Calculated properties

## ScNiB₄ (Pbam)
r2SCAN results
bulk modulus K: 220 GPa

## ScNi₃ (Pmc2₁)
r2SCAN results
bulk modulus K: 158 GPa

## Sr₃Cu₂F₁₂ (Ia3̄d)
r2SCAN results
bulk modulus K: 48 GPa

## Y₄AlTe₃ (P2/c)
PBEsol results
bulk modulus K: 61 GPa